{"formula": "CdNaO2", "sg": "R-3m, no. 166", "xc": "LAK", "calculated band gap Eg [eV]": 0.00}
{"formula": "Ba2HfO6Zr", "sg": "P4/mmm, no. 123", "xc": "DFT (PBEsol)", "enthalpy of formation [eV atom⁻¹]": -3.44}